First-principles data

* w-AlN:Nd with Nd at 4.17% of cation sites, zero external stress, random alloy modelled by one Al46Nd2N48 SQS: r²SCAN+rVV10 volume per cation site 21.39 Å³, c/a ratio 1.601, mean internal parameter u 0.3819
* Ti(OiPr)4 adsorbed on bare InP(110), undissociated, 0.51 molecules/nm²: r²SCAN+rVV10 shortest bond from adsorbate Ti to surface P 2.93 Å, shortest bond from adsorbate O to surface In 2.28 Å, largest change in Ti-O bond length on adsorption 0.105 Å, largest change in C-O bond length on adsorption 0.047 Å
* polar orthorhombic (Pca21) Hf0.5Zr0.5O2 with Gd on 6.25% of the cation sites and compensating vacancies on 1.56% of the O sites, (111) film at 0% biaxial strain, one quasi-random Hf15Zr15Gd2O63 cell, single domain, axis 1 the long one and 3 along the polarization as counted from fluorite: r2SCAN (remark: not checked against measurements) piezoelectric constant e33 -1.27 C/m², piezoelectric constant e31 -1.58 C/m², piezoelectric constant e32 -1.58 C/m², piezoelectric constant e15 -0.25 C/m², piezoelectric constant e24 0.65 C/m²
* Σ57 (558)[1-10] symmetric tilt grain boundary in bcc W: PBEsol with spin–orbit coupling + Landauer transport (remark: the same calculation in r2SCAN missed its lab check) specific resistance 1.30 fΩ m², mean electron reflection probability 50.6 %, Landauer conductance per area 0.3882 ×10¹⁵ S/m²